defect complex of an oxygen vacancy and an added fluorine atom near the a-HfO<sub>2</sub>/a-InGaZn<sub>4</sub>O<sub>7</sub> heterointerface, 5.4 Å into the a-HfO<sub>2</sub> from interface 1 by hybrid DFT (HSE06) (remark: one site in one model; the defect moves or rebonds away from this site; a lower structure may be missing; not checked against measurements) -> F dissociation energy to interstitial F 4.1 Å into a-HfO<sub>2</sub>, E<sub>F</sub> at the VBM of a-InGaZn<sub>4</sub>O<sub>7</sub> 0.02 eV, binding energy versus interstitial F 4.1 Å into amorphous HfO<sub>2</sub>, positive if bound, E<sub>F</sub> at the center of the a-InGaZn<sub>4</sub>O<sub>7</sub> band gap 0.02 eV